According to hybrid DFT (HSE06), Mg3InHf4Co6 [Pm] has a formation energy of 0.2 eV per atom. According to MACE-MPA-0 (machine-learned potential), Nb2AlN [P63/mmc] (+2.4% biaxial strain in the (10-10) plane) has an energy relative to the unstrained cell of 10.90 meV/atom and a mean in-plane stress, positive in tension of 5.377 GPa. At the DFT-PBEsol level, BeHg₂SSe₂ [P3m1, no. 156] shows a volume of 19 Å³ per atom. At the PET-OMAD-S (machine-learned potential) level, CdHg₃S₂TeSe [Imm2, no. 44] (Imm2 atomic arrangement with 50% mixed pairs) shows a volume of 28 Å³ per atom. According to LC-ωPBE, CaS₂C₂O₆F₆ [R3̄, no. 148] has a theoretical smallest direct gap of 14.44 eV. According to DFT (LDA), Ag2Cu7Sn3 [P3m1] has a density of states within about 0.4 eV of the Fermi level of 0.225 states/eV per atom. At the MACE-MPA-0 (machine-learned potential) level, Mn₆SSeTe₄ [P3m1, no. 156] shows a bulk modulus of 38 GPa. At the SevenNet-l3i5 (machine-learned potential) level, Hf2OBr5 [I4/mmm] shows a lowest optical phonon at the zone centre (negative if imaginary) of -63.12 cm⁻¹.